Relaxed structures from a DFT study of SiHCl3 adsorbed on Si-terminated TaSi2(10-12) precovered with 7.9 CH3O per nm²

They can include metastable forms and reference structures, such as a clean host or a free molecule. Learned potentials proposed many of the starting structures, and made any amorphous part.

A slab (C12Cl3H37O12Si61Ta27), relaxed in rev-vdW-DF2 with the first 45 atoms held:
152
Lattice="14.3049 0 0 -4.6427 10.6756 0 0 0 30" pbc="T T F"
Si 10.787 1.638 6
Si 6.519 2.264 6.038
Si -0.298 5.197 6
Si 9.74 5.822 6.038
Si 2.923 8.755 6
Si -1.344 9.381 6.038
Si 13.721 0.529 6.488
Si 2.636 4.087 6.488
Si 5.857 7.646 6.488
Ta 8.317 0.564 6.88
Si 4.068 1.101 6.86
Ta 11.538 4.123 6.88
Si 7.289 4.66 6.86
Ta 0.454 7.681 6.88
Si 10.509 8.218 6.86
Ta 0.257 3.004 7.31
Ta 3.478 6.563 7.31
Ta 6.698 10.121 7.31
Ta 1.67 0.107 7.74
Ta 4.891 3.665 7.74
Ta 8.112 7.224 7.74
Si 9.069 3.049 7.759
Si -2.015 6.607 7.759
Si 1.205 10.166 7.759
Si 12.182 1.921 8.132
Si 1.098 5.48 8.132
Si 4.319 9.038 8.132
Si 6.761 2.045 8.581
Si 2.493 2.671 8.62
Si 9.981 5.604 8.581
Si 5.714 6.229 8.62
Si -1.103 9.162 8.581
Si 8.935 9.788 8.62
Si 9.695 0.936 9.069
Si -1.389 4.494 9.069
Si 1.831 8.053 9.069
Si 0.042 1.508 9.442
Si 3.263 5.067 9.442
Si 6.483 8.625 9.442
Ta 4.291 0.971 9.461
Ta 7.512 4.53 9.461
Ta 10.733 8.088 9.461
Ta 10.536 3.411 9.891
Ta -0.548 6.97 9.891
Ta 2.672 10.528 9.891
Ta 4.076 7.614 10.249
Ta 11.956 0.504 10.316
Ta 0.861 4.065 10.293
Si 8.271 7.044 10.307
Si -2.826 10.551 10.309
Si 5.062 3.452 10.351
Si 8.148 2.324 10.7
Si 11.396 5.884 10.687
Si 0.288 9.432 10.705
Si 5.97 6.05 11.123
Si 2.695 2.457 11.248
Si 12.77 3.073 11.162
Si 9.191 9.585 11.218
Si 4.896 10.171 11.228
Si 1.695 6.614 11.275
Si 8.882 4.931 11.675
Si -2.212 8.485 11.739
Si 5.659 1.376 11.819
Ta 0.288 1.405 11.985
Ta 6.749 8.501 11.96
Si 10.315 1.9 12.085
Ta 3.555 4.976 12.067
Si -0.744 5.5 12.1
Si 2.419 9.017 12.131
Ta 3.289 0.221 12.399
Ta 9.742 7.367 12.444
Ta 6.518 3.878 12.519
Ta 11.152 4.385 12.8
Si 4.365 7.889 12.83
Si 12.273 0.706 12.896
Ta 7.989 0.82 12.923
Si 0.84 3.847 12.892
Ta 0.044 7.941 12.862
Si 4.135 2.771 13.338
Si 7.391 6.31 13.26
Si -3.735 9.834 13.261
Si 8.792 3.236 13.455
Si -2.318 6.718 13.506
O 7.1 9.903 13.659
Si 0.905 10.278 13.654
Si 13.006 2.842 13.838
Si 5.062 5.892 13.957
Si 2.11 5.339 14.141
O 3.34 1.548 14.29
O 5.49 3.134 14.406
O 8.694 6.788 14.383
O 1.354 6.879 14.506
O 9.857 3.95 14.644
O 8.529 0.354 14.704
O -1.402 7.562 14.723
H 1.492 2.243 14.965
H 2.669 8.424 14.994
C 7.257 9.581 15.042
H 8.312 9.328 15.242
C 2.368 1.691 15.334
H 6.614 8.719 15.256
O 1.063 10.651 15.301
O -0.99 2.746 15.511
C 2.056 7.668 15.501
H 2.055 0.682 15.633
O 4.878 5.881 15.615
H 13.948 0.762 15.739
H 10.563 2.267 15.665
O 2.384 4.713 15.668
H 10.193 6.146 15.654
C 9.162 6.527 15.697
H 6.944 10.439 15.655
C 5.879 2.995 15.774
H -0.833 5.875 15.842
H -0.805 9.863 15.84
H 6.305 1.996 15.94
C 10.195 3.286 15.869
H 4.451 9.489 15.938
H 6.631 3.771 15.987
C -1.21 6.898 15.984
C 4.043 10.516 15.984
H 2.709 7.016 16.099
H 1.319 8.157 16.146
H 2.816 2.232 16.179
H 8.523 5.783 16.199
C 13.577 1.623 16.326
H 6.629 6.807 16.294
H 9.153 7.473 16.267
C 0.063 10.392 16.272
H 5.003 3.165 16.42
H 10.993 3.858 16.363
H 0.505 4.21 16.445
H 9.299 3.234 16.51
H -2.175 6.862 16.515
H 3.071 10.487 16.506
H 9.387 0.464 16.572
C 5.612 6.541 16.622
H -0.501 7.478 16.587
H 4.361 0.663 16.717
C 1.472 4.642 16.753
H 12.659 1.319 16.865
H 5.092 7.466 16.933
H 0.034 1.889 17.079
H 0.491 9.778 17.085
H 1.297 5.637 17.199
H 1.92 4 17.53
H 5.688 5.877 17.499
H 8.13 9.399 17.802
Cl -3.277 9.479 17.802
Si 9.241 9.192 18.751
Cl 9.156 7.28 19.476
Cl 9.067 10.523 20.292

A slab (C12Cl3H37O12Si61Ta27), relaxed in rev-vdW-DF2 with the first 45 atoms held:
152
Lattice="14.3049 0 0 -4.6427 10.6756 0 0 0 30" pbc="T T F"
Si 10.787 1.638 6
Si 6.519 2.264 6.038
Si -0.298 5.197 6
Si 9.74 5.822 6.038
Si 2.923 8.755 6
Si -1.344 9.381 6.038
Si 13.721 0.529 6.488
Si 2.636 4.087 6.488
Si 5.857 7.646 6.488
Ta 8.317 0.564 6.88
Si 4.068 1.101 6.86
Ta 11.538 4.123 6.88
Si 7.289 4.66 6.86
Ta 0.454 7.681 6.88
Si 10.509 8.218 6.86
Ta 0.257 3.004 7.31
Ta 3.478 6.563 7.31
Ta 6.698 10.121 7.31
Ta 1.67 0.107 7.74
Ta 4.891 3.665 7.74
Ta 8.112 7.224 7.74
Si 9.069 3.049 7.759
Si -2.015 6.607 7.759
Si 1.205 10.166 7.759
Si 12.182 1.921 8.132
Si 1.098 5.48 8.132
Si 4.319 9.038 8.132
Si 6.761 2.045 8.581
Si 2.493 2.671 8.62
Si 9.981 5.604 8.581
Si 5.714 6.229 8.62
Si -1.103 9.162 8.581
Si 8.935 9.788 8.62
Si 9.695 0.936 9.069
Si -1.389 4.494 9.069
Si 1.831 8.053 9.069
Si 0.042 1.508 9.442
Si 3.263 5.067 9.442
Si 6.483 8.625 9.442
Ta 4.291 0.971 9.461
Ta 7.512 4.53 9.461
Ta 10.733 8.088 9.461
Ta 10.536 3.411 9.891
Ta -0.548 6.97 9.891
Ta 2.672 10.528 9.891
Ta 11.954 0.498 10.299
Si 5.061 3.455 10.349
Ta 0.863 4.066 10.295
Si 8.271 7.045 10.311
Ta 4.076 7.617 10.255
Si -2.826 10.547 10.306
Si 8.149 2.324 10.695
Si 11.395 5.88 10.698
Si 0.288 9.434 10.701
Si 5.967 6.052 11.124
Si 2.695 2.453 11.239
Si 12.772 3.078 11.163
Si 9.194 9.583 11.217
Si 4.896 10.17 11.226
Si 1.692 6.62 11.274
Si 8.887 4.932 11.681
Si -2.218 8.482 11.741
Si 5.658 1.38 11.814
Ta 0.291 1.406 11.976
Ta 6.751 8.505 11.963
Si 10.324 1.904 12.082
Ta 3.535 4.967 12.067
Si -0.74 5.506 12.107
Si 2.421 9.016 12.128
Ta 3.286 0.222 12.396
Ta 6.513 3.879 12.515
Ta 9.742 7.367 12.454
Si 12.279 0.667 12.836
Ta 11.159 4.377 12.825
Si 4.374 7.905 12.849
Ta 7.994 0.822 12.916
Si 0.839 3.847 12.896
Ta 0.041 7.956 12.857
Si 4.125 2.767 13.335
Si 7.374 6.314 13.264
Si -3.732 9.832 13.262
Si 8.785 3.233 13.445
Si -2.315 6.712 13.527
Si 0.905 10.295 13.637
O 7.107 9.923 13.673
Si 13.007 2.769 13.823
Si 5.029 5.876 13.949
Si 2.097 5.374 14.145
O 3.327 1.546 14.283
O 5.477 3.146 14.407
O 8.664 6.795 14.398
O 1.378 6.926 14.497
O 8.551 0.358 14.689
O 9.828 3.93 14.654
O -1.387 7.588 14.716
H 1.435 2.11 14.989
H 2.399 8.653 15.046
C 7.372 9.698 15.065
H 8.346 9.195 15.165
O 5.733 0.023 15.274
C 2.369 1.656 15.347
O 13.312 2.248 15.429
C 2.076 7.711 15.497
H 6.57 9.065 15.462
O 2.251 4.659 15.646
O 4.85 5.863 15.621
H 7.395 10.665 15.589
H 2.154 0.636 15.689
H 10.681 2.353 15.735
H 10.149 6.17 15.693
C 9.098 6.493 15.719
C 5.899 2.99 15.763
H 6.414 2.028 15.886
C 10.094 3.27 15.899
H -0.454 6.169 15.943
H 2.961 7.17 15.854
H 4.404 9.429 15.868
H -0.754 9.9 15.872
H 6.58 3.823 15.998
C -1.157 7.012 16.009
C 4.109 10.493 15.951
H 6.544 7.01 16.081
H 2.796 2.259 16.16
H 8.483 5.691 16.155
H -1.336 4.147 16.25
H 9.014 7.401 16.342
H 1.399 7.907 16.34
C 0.131 10.42 16.28
H 9.138 3.017 16.388
H 5.024 3.051 16.429
H -2.112 6.66 16.428
H -4.232 10.185 16.444
H 9.558 0.356 16.484
C -0.886 3.17 16.505
H 10.665 3.96 16.536
H 3.181 10.555 16.546
C 5.655 6.566 16.553
H -0.749 7.789 16.671
H 4.445 0.683 16.754
H 0.172 3.331 16.761
C 2.195 5.011 17.006
H 5.069 7.379 17.02
H 0.592 9.79 17.062
H 1.31 5.628 17.246
H 3.104 5.554 17.315
H 5.983 5.874 17.348
H 12.899 2.761 17.388
H 2.132 4.083 17.601
Si -4.336 10.155 17.919
Cl 7.999 10.173 18.499
Cl -3.462 8.443 18.644
Cl 1.263 1.085 18.763

A slab (C12Cl3H37O12Si61Ta27), relaxed in rev-vdW-DF2 with the first 45 atoms held:
152
Lattice="14.3049 0 0 -4.6427 10.6756 0 0 0 30" pbc="T T F"
Si 10.787 1.638 6
Si 6.519 2.264 6.038
Si -0.298 5.197 6
Si 9.74 5.822 6.038
Si 2.923 8.755 6
Si -1.344 9.381 6.038
Si 13.721 0.529 6.488
Si 2.636 4.087 6.488
Si 5.857 7.646 6.488
Ta 8.317 0.564 6.88
Si 4.068 1.101 6.86
Ta 11.538 4.123 6.88
Si 7.289 4.66 6.86
Ta 0.454 7.681 6.88
Si 10.509 8.218 6.86
Ta 0.257 3.004 7.31
Ta 3.478 6.563 7.31
Ta 6.698 10.121 7.31
Ta 1.67 0.107 7.74
Ta 4.891 3.665 7.74
Ta 8.112 7.224 7.74
Si 9.069 3.049 7.759
Si -2.015 6.607 7.759
Si 1.205 10.166 7.759
Si 12.182 1.921 8.132
Si 1.098 5.48 8.132
Si 4.319 9.038 8.132
Si 6.761 2.045 8.581
Si 2.493 2.671 8.62
Si 9.981 5.604 8.581
Si 5.714 6.229 8.62
Si -1.103 9.162 8.581
Si 8.935 9.788 8.62
Si 9.695 0.936 9.069
Si -1.389 4.494 9.069
Si 1.831 8.053 9.069
Si 0.042 1.508 9.442
Si 3.263 5.067 9.442
Si 6.483 8.625 9.442
Ta 4.291 0.971 9.461
Ta 7.512 4.53 9.461
Ta 10.733 8.088 9.461
Ta 10.536 3.411 9.891
Ta -0.548 6.97 9.891
Ta 2.672 10.528 9.891
Ta 11.954 0.497 10.3
Si 5.06 3.454 10.35
Ta 0.863 4.066 10.295
Si 8.271 7.045 10.31
Ta 4.077 7.617 10.254
Si -2.826 10.547 10.306
Si 8.149 2.324 10.695
Si 11.395 5.881 10.696
Si 0.288 9.434 10.701
Si 5.968 6.052 11.125
Si 2.694 2.451 11.24
Si 12.772 3.078 11.16
Si 9.194 9.582 11.216
Si 4.897 10.17 11.227
Si 1.694 6.62 11.273
Si 8.884 4.934 11.68
Si -2.217 8.481 11.74
Si 5.657 1.38 11.814
Ta 0.29 1.406 11.978
Ta 6.752 8.505 11.964
Si 10.325 1.904 12.084
Ta 3.535 4.965 12.068
Si -0.74 5.504 12.106
Si 2.423 9.016 12.128
Ta 3.287 0.221 12.397
Ta 6.511 3.879 12.516
Ta 9.742 7.367 12.454
Si 12.279 0.662 12.839
Ta 11.155 4.38 12.82
Si 4.375 7.903 12.848
Ta 7.994 0.823 12.915
Si 0.841 3.846 12.895
Ta 0.042 7.954 12.856
Si 4.12 2.762 13.339
Si 7.376 6.314 13.267
Si -3.731 9.832 13.259
Si 8.784 3.234 13.441
Si -2.314 6.713 13.524
Si 0.908 10.293 13.638
O 7.111 9.919 13.684
Si 13 2.777 13.807
Si 5.03 5.874 13.95
Si 2.1 5.37 14.145
O 3.324 1.54 14.291
O 5.475 3.139 14.407
O 8.667 6.804 14.397
O 1.389 6.925 14.493
O 8.558 0.36 14.685
O 9.82 3.932 14.654
O -1.379 7.577 14.717
H 1.43 2.095 14.994
H 2.408 8.652 15.046
C 7.394 9.692 15.073
H 8.419 9.297 15.174
O 5.737 0.013 15.276
C 2.361 1.635 15.352
O 13.292 2.279 15.422
H 6.665 8.964 15.449
C 2.089 7.707 15.494
O 2.24 4.649 15.646
O 4.847 5.853 15.621
H 7.302 10.642 15.619
H 2.145 0.609 15.678
H 10.675 2.362 15.743
H 10.161 6.172 15.679
C 9.114 6.51 15.716
C 5.894 2.982 15.764
H 2.977 7.166 15.845
H 4.457 9.415 15.822
H 6.407 2.019 15.888
C 10.07 3.269 15.9
H -0.435 6.117 15.885
H -0.746 9.871 15.866
C 4.13 10.466 15.934
H 6.575 3.814 16
C -1.123 6.966 15.989
H 6.565 6.95 16.109
H 2.781 2.229 16.177
H -1.406 4.175 16.218
H 8.494 5.719 16.166
H 9.051 7.426 16.329
H 1.416 7.898 16.341
C 0.132 10.399 16.277
H 5.017 3.043 16.427
H 9.109 2.998 16.368
H -2.073 6.616 16.423
H 9.56 0.34 16.484
C -0.932 3.215 16.487
H 3.199 10.486 16.527
H 0.029 0.402 16.577
H 10.615 3.964 16.554
C 5.648 6.546 16.563
H 0.121 3.405 16.747
H -0.687 7.721 16.657
H 4.436 0.657 16.753
C 2.198 5.003 17.008
H 5.079 7.386 17.001
H 0.596 9.772 17.06
H 3.114 5.539 17.309
H 1.321 5.628 17.253
H 12.857 2.806 17.374
H 5.932 5.856 17.376
H 2.131 4.077 17.603
Si -4.472 10.561 17.949
Cl -3.156 8.989 18.013
Cl 8.002 9.916 18.629
Cl 0.873 1.349 19.206

A slab (C12Cl3H37O12Si61Ta27), relaxed in rev-vdW-DF2 with the first 45 atoms held:
152
Lattice="14.3049 0 0 -4.6427 10.6756 0 0 0 30" pbc="T T F"
Si 10.787 1.638 6
Si 6.519 2.264 6.038
Si -0.298 5.197 6
Si 9.74 5.822 6.038
Si 2.923 8.755 6
Si -1.344 9.381 6.038
Si 13.721 0.529 6.488
Si 2.636 4.087 6.488
Si 5.857 7.646 6.488
Ta 8.317 0.564 6.88
Si 4.068 1.101 6.86
Ta 11.538 4.123 6.88
Si 7.289 4.66 6.86
Ta 0.454 7.681 6.88
Si 10.509 8.218 6.86
Ta 0.257 3.004 7.31
Ta 3.478 6.563 7.31
Ta 6.698 10.121 7.31
Ta 1.67 0.107 7.74
Ta 4.891 3.665 7.74
Ta 8.112 7.224 7.74
Si 9.069 3.049 7.759
Si -2.015 6.607 7.759
Si 1.205 10.166 7.759
Si 12.182 1.921 8.132
Si 1.098 5.48 8.132
Si 4.319 9.038 8.132
Si 6.761 2.045 8.581
Si 2.493 2.671 8.62
Si 9.981 5.604 8.581
Si 5.714 6.229 8.62
Si -1.103 9.162 8.581
Si 8.935 9.788 8.62
Si 9.695 0.936 9.069
Si -1.389 4.494 9.069
Si 1.831 8.053 9.069
Si 0.042 1.508 9.442
Si 3.263 5.067 9.442
Si 6.483 8.625 9.442
Ta 4.291 0.971 9.461
Ta 7.512 4.53 9.461
Ta 10.733 8.088 9.461
Ta 10.536 3.411 9.891
Ta -0.548 6.97 9.891
Ta 2.672 10.528 9.891
Ta 11.939 0.492 10.258
Si 5.046 3.446 10.305
Ta 0.86 4.07 10.303
Ta 4.068 7.642 10.293
Si -2.84 10.566 10.319
Si 8.295 7.028 10.357
Si 8.164 2.332 10.706
Si 11.388 5.886 10.696
Si 0.318 9.427 10.75
Si 9.217 9.596 11.139
Si 2.701 2.468 11.189
Si 12.765 3.043 11.248
Si 5.922 6.035 11.217
Si 1.69 6.657 11.179
Si 4.915 10.206 11.184
Si 5.69 1.41 11.624
Si -2.17 8.493 11.684
Si 8.904 4.952 11.79
Ta 3.515 4.973 11.971
Ta 0.28 1.336 12.052
Si -0.749 5.521 12.118
Ta 6.751 8.561 12.065
Si 2.502 9.021 12.121
Si 10.259 1.954 12.204
Ta 3.385 0.285 12.323
Ta 6.526 3.82 12.387
Ta 9.803 7.412 12.531
Si 12.077 0.588 12.837
Ta 7.854 0.826 12.821
Si 1.184 4.259 12.863
Ta 11.236 4.45 12.913
Si 4.312 7.402 12.872
Ta 0.111 8.027 12.915
Si 4.156 2.705 13.161
Si 7.371 6.345 13.328
Si -2.189 6.972 13.596
Si -3.29 9.863 13.598
O 0.685 2.8 13.669
Si 8.754 3.146 13.672
Si 2.011 6.365 13.84
Si 8.617 9.47 13.8
Si 4.952 9.737 13.785
O 6.532 5.11 14.207
O 8.762 6.48 14.369
Si 4.76 0.065 14.494
O 6.468 0.545 14.59
O 11.84 4.146 14.719
O 0.289 9.053 14.863
C 0.801 2.577 15.091
H 4.765 4.827 15.225
H 1.408 1.677 15.251
O 8.815 3.491 15.321
O 5.199 9.07 15.338
O -3.026 10.048 15.265
C 5.8 5.135 15.433
O 2.312 5.742 15.41
H -0.21 2.425 15.489
H -0.743 4.98 15.517
O 8.346 9.482 15.458
H 1.271 3.457 15.557
H 12.339 0.755 15.846
H 8.058 0.968 15.812
C 6.968 1.052 15.847
H 10.526 2.39 15.831
H 3.688 2.494 15.785
C -1.745 4.629 15.822
H 5.816 6.154 15.847
C 8.912 6.48 15.797
O 4.271 0.499 16.04
H 6.696 2.112 15.96
H 9.991 6.481 16.011
H -2.274 8.242 15.993
H 6.276 4.431 16.136
C 0.788 8.532 16.101
H 1.886 8.607 16.11
H 8.461 5.564 16.197
H 3.687 7.108 16.216
H 8.45 7.381 16.225
H 0.487 7.478 16.168
C 9.72 2.986 16.287
H -2.275 5.479 16.29
C -2.855 9.126 16.322
C 8.316 10.628 16.292
H 9.947 0.107 16.549
H 13.977 0.339 16.456
C 3.001 6.297 16.516
C 3.862 1.735 16.573
H -1.631 3.832 16.578
C 5.078 9.704 16.598
H 6.57 0.467 16.687
H 10.473 8.782 16.703
H 10.171 3.824 16.841
H 0.36 9.109 16.933
H 9.168 2.358 17.008
H 3.592 5.5 16.998
H 4.06 9.578 17.01
H 2.923 1.597 17.138
H -2.3 9.632 17.128
H 4.633 2.125 17.263
H 2.293 6.684 17.27
H 5.792 9.234 17.292
H 7.88 10.34 17.261
Cl 7.306 3.584 18.941
H 4.507 4.308 18.913
Cl 6.13 6.705 18.896
Si 5.761 4.793 19.521
Cl 5.594 4.76 21.557

A slab (C12Cl3H37O12Si61Ta27), relaxed in rev-vdW-DF2 with the first 45 atoms held:
152
Lattice="14.3049 0 0 -4.6427 10.6756 0 0 0 30" pbc="T T F"
Si 10.787 1.638 6
Si 6.519 2.264 6.038
Si -0.298 5.197 6
Si 9.74 5.822 6.038
Si 2.923 8.755 6
Si -1.344 9.381 6.038
Si 13.721 0.529 6.488
Si 2.636 4.087 6.488
Si 5.857 7.646 6.488
Ta 8.317 0.564 6.88
Si 4.068 1.101 6.86
Ta 11.538 4.123 6.88
Si 7.289 4.66 6.86
Ta 0.454 7.681 6.88
Si 10.509 8.218 6.86
Ta 0.257 3.004 7.31
Ta 3.478 6.563 7.31
Ta 6.698 10.121 7.31
Ta 1.67 0.107 7.74
Ta 4.891 3.665 7.74
Ta 8.112 7.224 7.74
Si 9.069 3.049 7.759
Si -2.015 6.607 7.759
Si 1.205 10.166 7.759
Si 12.182 1.921 8.132
Si 1.098 5.48 8.132
Si 4.319 9.038 8.132
Si 6.761 2.045 8.581
Si 2.493 2.671 8.62
Si 9.982 5.604 8.581
Si 5.714 6.229 8.62
Si -1.103 9.162 8.581
Si 8.935 9.788 8.62
Si 9.695 0.936 9.069
Si -1.389 4.494 9.069
Si 1.831 8.053 9.069
Si 0.042 1.508 9.442
Si 3.263 5.067 9.442
Si 6.483 8.625 9.442
Ta 4.291 0.971 9.461
Ta 7.512 4.53 9.461
Ta 10.733 8.088 9.461
Ta 10.536 3.411 9.891
Ta -0.548 6.97 9.891
Ta 2.672 10.528 9.891
Si 5.036 3.441 10.314
Ta 0.854 4.051 10.296
Si 8.297 7.046 10.346
Ta 4.061 7.631 10.32
Si -2.829 10.556 10.339
Ta 11.947 0.556 10.359
Si 8.121 2.327 10.67
Si 11.382 5.872 10.736
Si 0.33 9.429 10.775
Si 9.181 9.572 11.12
Si 4.899 10.093 11.094
Si 2.702 2.447 11.205
Si 12.778 3.085 11.209
Si 5.929 6.045 11.198
Si 1.689 6.672 11.165
Si 5.689 1.411 11.649
Si -2.166 8.488 11.656
Si 8.88 4.972 11.765
Si 10.202 2.011 12.002
Ta 3.498 5.007 11.996
Ta 6.754 8.513 12.001
Ta 0.259 1.298 12.053
Si -0.761 5.515 12.113
Si 2.511 9.008 12.152
Ta 3.409 0.271 12.366
Ta 6.505 3.852 12.398
Ta 9.834 7.41 12.528
Ta 7.879 0.832 12.821
Si 1.176 4.177 12.807
Ta 11.155 4.395 12.936
Ta 0.065 8.001 12.936
Si 4.436 7.54 13.108
Si 4.153 2.718 13.182
Si 12.2 1.795 13.285
Si 7.346 6.424 13.341
Si 5.7 10.564 13.317
Si 8.704 3.143 13.504
Si -3.393 9.806 13.559
Si 8.427 9.882 13.557
O 0.728 2.768 13.696
Si -2.216 6.939 13.738
Si 1.982 6.327 13.772
O 6.41 5.215 14.209
O 8.749 6.574 14.368
Si 0.214 10.669 14.514
O 6.59 0.491 14.595
O 9.704 3.914 14.691
O -2.347 5.402 14.736
O 4.257 7.652 14.806
O 0.395 8.995 14.899
C 0.936 2.53 15.101
H 1.651 1.707 15.214
H -0.321 5.191 15.229
O 8.158 9.75 15.237
O -3.101 10.113 15.215
O 1.969 5.849 15.406
H 6.127 8.415 15.371
H -0.028 2.236 15.537
H 3.635 4.605 15.462
H 1.298 3.449 15.575
C 6.407 4.802 15.574
C -1.319 4.998 15.649
H 5.622 4.041 15.686
C 5.082 8.348 15.723
H 8.248 0.621 15.821
H 3.784 2.411 15.801
H 10.654 2.434 15.829
H 7.374 4.352 15.848
C 9.003 6.779 15.759
C 7.17 0.826 15.875
H -1.435 3.924 15.854
H 10.092 6.782 15.894
H 4.713 9.378 15.884
H 12.392 0.967 16.003
C 10.04 3.339 15.964
H -2.317 8.329 15.97
O 4.393 0.436 16.068
H 7.015 1.899 16.076
C 3.026 5.244 16.124
H 8.581 7.744 16.075
H 6.19 5.663 16.225
H 1.92 8.337 16.16
C 0.826 8.454 16.164
C 12.881 0.015 16.286
H 0.369 7.465 16.284
C -2.859 9.242 16.294
H 8.578 5.956 16.351
H 9.116 3.078 16.505
H 10.595 4.091 16.539
H 13.928 0.225 16.561
C 4.005 1.678 16.598
H -1.428 5.575 16.584
H 3.678 6.012 16.57
H 6.711 0.231 16.675
H 5.053 7.816 16.691
H -3.808 8.93 16.765
H 2.601 4.626 16.934
H 0.499 9.13 16.964
H -2.237 9.765 17.038
H 3.097 1.546 17.213
H 4.804 2.092 17.242
H 7.709 10.277 17.163
H 8.679 8.04 18.473
Cl 11.179 6.63 18.886
Si 9.691 7.88 19.535
Cl -3.82 9.7 20.014
Cl 8.81 7.062 21.19

A slab (C12Cl3H37O12Si61Ta27), relaxed in rev-vdW-DF2 with the first 45 atoms held:
152
Lattice="14.3049 0 0 -4.6427 10.6756 0 0 0 30" pbc="T T F"
Si 10.787 1.638 6
Si 6.519 2.264 6.038
Si -0.298 5.197 6
Si 9.74 5.822 6.038
Si 2.923 8.755 6
Si -1.344 9.381 6.038
Si 13.721 0.529 6.488
Si 2.636 4.087 6.488
Si 5.857 7.646 6.488
Ta 8.317 0.564 6.88
Si 4.068 1.101 6.86
Ta 11.538 4.123 6.88
Si 7.289 4.66 6.86
Ta 0.454 7.681 6.88
Si 10.509 8.218 6.86
Ta 0.257 3.004 7.31
Ta 3.478 6.563 7.31
Ta 6.698 10.121 7.31
Ta 1.67 0.107 7.74
Ta 4.891 3.665 7.74
Ta 8.112 7.224 7.74
Si 9.069 3.049 7.759
Si -2.015 6.607 7.759
Si 1.205 10.166 7.759
Si 12.182 1.921 8.132
Si 1.098 5.48 8.132
Si 4.319 9.038 8.132
Si 6.761 2.045 8.581
Si 2.493 2.671 8.62
Si 9.981 5.604 8.581
Si 5.714 6.229 8.62
Si -1.103 9.162 8.581
Si 8.935 9.788 8.62
Si 9.695 0.936 9.069
Si -1.389 4.494 9.069
Si 1.831 8.053 9.069
Si 0.042 1.508 9.442
Si 3.263 5.067 9.442
Si 6.483 8.625 9.442
Ta 4.291 0.971 9.461
Ta 7.512 4.53 9.461
Ta 10.733 8.088 9.461
Ta 10.536 3.411 9.891
Ta -0.548 6.97 9.891
Ta 2.672 10.528 9.891
Ta 11.965 0.521 10.301
Si 5.061 3.438 10.304
Ta 4.06 7.633 10.267
Si -2.804 10.574 10.313
Ta 0.863 4.082 10.353
Si 8.248 7.003 10.366
Si 8.176 2.316 10.677
Si 11.385 5.86 10.731
Si 0.309 9.427 10.716
Si 2.788 2.463 11.078
Si 4.933 10.15 11.116
Si 12.794 3.101 11.191
Si 5.934 6.039 11.242
Si 1.699 6.708 11.166
Si 9.094 9.531 11.313
Si 8.953 4.896 11.669
Si -2.214 8.496 11.698
Si 5.669 1.338 11.756
Ta 0.275 1.403 11.997
Ta 3.51 4.995 11.967
Ta 6.688 8.466 12.03
Si 10.406 1.846 12.127
Si -0.798 5.488 12.114
Si 2.521 8.979 12.161
Ta 3.261 0.341 12.434
Ta 6.522 3.801 12.39
Ta 9.752 7.316 12.463
Ta 7.962 0.793 12.786
Si 4.375 7.376 12.849
Si 12.214 0.309 12.908
Ta 0.014 8.011 12.874
Si 1.53 3.4 13.048
Ta 11.187 4.363 12.96
Si 4.094 2.8 13.151
Si 1.361 5.688 13.301
Si -3.693 9.902 13.277
Si 8.794 3.089 13.394
Si -2.366 6.905 13.685
Si 0.876 10.305 13.691
Si 12.929 2.568 13.769
Si 5.357 10.146 13.76
Si 7.073 6.953 14.094
O 6.707 5.184 14.157
O 8.774 6.987 14.465
O 1.063 6.821 14.593
O -1.401 7.991 14.623
O 4.114 0.156 14.665
O 6.76 0.366 14.658
O 9.67 3.844 14.686
O 11.812 5.573 14.796
O -3.973 9.456 14.879
H 2.801 7.889 15.042
H 6.958 3.499 15.342
O -0.935 2.393 15.418
C 6.533 4.511 15.425
O 5.586 10.152 15.438
H 1.145 2.274 15.536
C 2.005 7.322 15.55
H 7.629 9.711 15.521
H 10.545 2.181 15.627
H 5.457 4.416 15.64
H 4.641 6.481 15.649
C 4.074 1.107 15.734
H 3.117 1.645 15.712
H 4.889 1.844 15.653
O 6.559 7.308 15.652
H -0.689 5.579 15.846
C 9.311 6.806 15.794
H 10.259 7.347 15.839
C 9.938 3.065 15.869
C 7.127 0.142 16.024
H 14.092 0.329 15.957
C -1.738 5.275 15.976
H 9.473 5.738 15.981
C -1.345 8.292 16.018
C -4.059 10.257 16.047
C 0.283 2.73 16.052
H 0.447 3.821 16.069
H 2.451 6.479 16.1
H -1.08 9.347 16.124
C 6.824 10.144 16.137
H 3.392 10.202 16.074
H -1.789 4.199 16.159
H 7.035 5.064 16.23
C 5.286 7.154 16.238
H 1.468 7.977 16.249
H 1.54 0.09 16.256
H 8.984 2.739 16.313
H 4.788 8.134 16.317
H 11.746 0.5 16.413
H 7.333 1.119 16.49
H 8.605 7.229 16.519
H -0.595 7.662 16.516
H -2.327 8.117 16.476
H 10.472 3.701 16.587
H 1.655 10.333 16.562
H 4.166 0.567 16.695
H -2.18 5.821 16.826
H 10.014 9.592 16.897
H 0.253 2.361 17.092
H 6.723 9.536 17.05
H 5.405 6.728 17.252
Cl 3.117 4.139 17.52
Cl 6.023 2.943 18.643
Si 4.05 3.238 19.098
Cl 3.157 1.436 19.471
H 3.948 4.094 20.295
